First-principles data

HSE06 predicts that the (100) surface of MnFeCoNi [I-4m2] (6.9 Å film) has a density of states within about 0.2 eV of the Fermi level of 0.259 states/eV per atom, a spin polarisation near the Fermi level of -21.14 % and a largest spin moment on one atom of 4.149 μB.
GGA-PBEsol predicts that the (110) facet of tetragonal TaAu [P4/mmm] (12.2 Å thick film) has a density of states within about 0.2 eV of the Fermi level of 0.867 states/eV per atom.
r²SCAN predicts that the (11$\bar{2}$0) facet of rhombohedral BaNi$_2$Ge [R$\bar{3}$m] (4.1 Å thick film) (remark: doubtful) has a density of states within about 0.2 eV of the Fermi level of 0.444 states/eV per atom.
r²SCAN gives hexagonal TaRuCo [P6$_3$/mmc] a density of states within about 0.2 eV of the Fermi level of 0.597 states/eV per atom, a shear modulus (Hill average) of 115.6 GPa, a Young's modulus (Hill average) of 304.8 GPa, an elastic constant C11 of 486.4 GPa, an elastic constant C12 of 199.6 GPa and an elastic constant C13 of 163.6 GPa.
AM05 gives the (10$\bar{1}$0) facet of hexagonal Mg$_3$CuAl$_3$Ge$_2$ [P$\bar{6}$2m] (5.8 Å thick film) a density of states within about 0.2 eV of the Fermi level of 0.567 states/eV per atom.
r2SCAN+SOC predicts that monoclinic Ca$_2$GaAl$_2$ [C2/m] has a density of states within about 0.2 eV of the Fermi level of 0.409 states/eV per atom.
GGA-PBEsol gives YPtSn [P-62m] a density of states within about 0.2 eV of the Fermi level of 0.314 states/eV per atom, a shear modulus (Hill average) of 59.64 GPa, a Young's modulus (Hill average) of 153.8 GPa, an elastic constant C11 of 204.7 GPa, an elastic constant C12 of 76.09 GPa and an elastic constant C13 of 93.32 GPa.
GGA-PBEsol gives the (001) facet of tetragonal CaPt$_4$Ge$_2$ [P4$_2$/mnm] (3.9 Å thick film) a density of states within about 0.2 eV of the Fermi level of 0.581 states/eV per atom.